Formula	Space group	System	Functional	Remark	Result
CaZn3Al	I4mm	-	AM05	-	D(E) averaged from about 0.4 eV below to about 0.4 eV above EF 0.415 states/eV per atom
Hg2ZnS3	Cmc21	-	WC	doubtful: the gap is so narrow that the bands may be inverted	electron effective mass 0.04 m0
TlCdAsBr6	P312	(11-20)-oriented surface, 13.9 Å slab	HISS+SOC	-	electron affinity 3.7 eV
SrYAgSTe2	Cmcm	-	HISS	-	electron effective mass 0.45 m0